Simulation summary

r²SCAN, of the electrons alone, at long wavelengths gives LiKTe in P6_3/mmc, #194 a birefringence magnitude of 0.014 and an index of refraction of 2.010.
r²SCAN, of the electrons alone gives Tl2HgGeSe4 in I-42m a birefringence magnitude of 0.200 and an index of refraction of 3.032.
r²SCAN, of the electrons alone, at long wavelengths predicts that cubic zinc telluride has a birefringence magnitude of 0.000 and an index of refraction of 2.798. As measured, it has a refractive index of 3.06 (zincblende, single crystal, at 589 nm, 298 K).